Simulation summary

According to HSE06, Mg3SnSe4 (P4/mmm) has a volume of 22.5 Å³ per atom.
According to DSH, MgZn2CdS2Se2 (Pm) has a calculated direct gap Eg,dir of 3.249 eV.
According to r2SCAN+D3(BJ), W2MoS3Se3 (Cm) has a calculated direct gap Eg,dir of 1.634 eV.
According to GGA-PBEsol, Ca2ZnNi2 (Immm) (-0.8% biaxial strain in the (100) plane) (remark: without LO-TO splitting) has a highest-frequency Γ mode without LO–TO splitting of 220 cm⁻¹.